Task: estimate the r²SCAN result for tetragonal GaTi8N4 (space group I4/m, #87).
Answer: ΔE_f -1.38 eV/atom

Task: estimate the r²SCAN result for a random alloy of Hf0.5Ta0.5C (space group Fm-3m).
Answer: ΔE_f -0.92 eV/atom